Simulation summary

[RPBE//rev-vdW-DF2] MoO₂Br₂ adsorbed on (112)-oriented, Si-terminated tetragonal MoSi₂ after prior adsorption of 19.4 Mo atoms/nm², 1.24 nm² cell (remark: the same calculation in rev-vdW-DF2 missed its lab check on clean surfaces; the surface itself rearranges; an adsorbed state may be short-lived; it may split as it lands): binding energy to the surface (negative if bound) = -5.55 eV
[r2SCAN molecular dynamics] Br/Mo(110) at a coverage of 7.2 atoms/nm², recoil ejection of MoBr2 from the surface, kick along the outward normal to the group MoBr2 as a whole with ligands that it shared with its neighbours, which has 10 Mo-Mo and 4 Br-Mo bonds to the surface and whose Mo lies 2.08 Å below the highest atom, 0.84 nm² cell at 0 K, one trajectory after a recoil of 9.642 eV: potential energy change at 21.74 fs = 1.38 eV, potential energy change at 43.38 fs = 2.99 eV, potential energy change at 67.98 fs = 4.45 eV, potential energy change at 95.99 fs = 5.85 eV, potential energy change at 130.53 fs = 7.09 eV, potential energy change at 178.53 fs = 8.02 eV
[CCSD(T)//ωB97X-D3(BJ)] gas-phase dissociation ZrCl2(NEtMe) → ZrCl2 + NEtMe (remark: not checked against measurements): 0 K bond dissociation energy = 4.26 eV
[PBE0-D3(BJ)/SMD//B3LYP-D4] aqueous oxidation of the Si-Ge bond in Si(GeH₃)₂(OH)-GeH₃, a cluster model of SiGe, by peracetic acid with HF, 3 further explicit waters, etchant at 1 mol/L, its parts already together, multistep oxidation (remark: this method missed its lab check; ωB97M-V's barriers for Ge and SiGe are far above those from measured etch rates): maximum Gibbs energy rise from the reactants or any minimum to a later transition state at 25 °C = 75.4 kJ/mol, log10 k (Eyring, per bond, k in s⁻¹, 25 °C, 1 M preassociated etchant) = -0.4